{"formula": "La3RhSe2", "sg": "I4/mmm", "case": "(100) surface, 8.5 Å film", "xc": "HSE06", "calculated band gap [eV]": 0.00}
{"formula": "ZrCd (101) surface", "sg": "No. 129", "case": "8.7 Å film", "xc": "HSE06", "calculated band gap [eV]": 0.00}
{"formula": "ordered Ba0.5Ca1.5Ge (110) surface", "sg": "No. 26", "case": "8.6 Å film", "xc": "GGA-PBEsol", "calculated band gap [eV]": 0.19}
{"formula": "Cr2In4Se7S", "sg": "No. 8", "xc": "HSE06", "calculated band gap [eV]": 0.00}